With r2SCAN, we obtain for migration of the Au(Cu)–Va(Cu) pair in fcc Cu (path: the lowest for long-range travel) a diffusion energy barrier of 0.80 eV.

Calculations on a free pair of neutral chlorine and tin atoms (lowest electronic state found, classical scattering, repulsive part of the potential, Sn projectile on a stationary Cl target, lab-frame energy) with scalar-relativistic r²SCAN (remark: not checked against measurements) yield a Sn(E = 435 eV) of 667 eV Å², a Sn(E = 1305 eV) of 1190 eV Å², a Sn(E = 4349 eV) of 2070 eV Å² and a Sn(E = 13046 eV) of 3020 eV Å².

With B3LYP-D4/C-PCM with 12 explicit outer waters, we obtain for the aqueous species CuI(H2O)4⁺ (square pyramidal, doublet) an average Cu–I bond length of 2.679 angstrom, a d_avg(Cu–OH₂) of 2.079 angstrom, a number of solute–H···OH₂ hydrogen bonds to the outer waters of 8 and a number of hydrogen bonds donated to the solute by outer-shell water molecules of 2.

Calculations on Ge-site-doped SiGe (F-43m) with 2.2×10²⁰ In atoms per cm³ (0.926% of that sublattice) (ordered-alloy model without spin-orbit coupling, periodic arrangement of neutral dopant atoms, undoped bulk r2SCAN cell dimensions) with LAK on r²SCAN geometries (remark: the same calculation in HSE06 missed its lab check) yield a hole optical mass of 0.322 m_e and an unscreened plasma energy ħω_p of 0.964 eV.